Nd₃B₂N₄ in Immm by GGA-PBE (remark: 4f moments left out) -> total magnetic moment per atom 0.00 μ_B/atom